1. substitutional chlorine impurity (Cl_O) in an amorphous oxide of In and Ga in the atomic ratio 1:5, at an O site with original Ga–O bond lengths of 1.84, 1.84 and 1.92 Å: DFT-HSE06 (remark: a learned potential made the glass; not checked against measurements; one site in one model; includes a lasting rearrangement of the glass) Fermi level, counted upwards from the conduction band minimum, at which the ion takes two electrons and parts into a neutral O vacancy and a distant ion (charge +1) 0.32 eV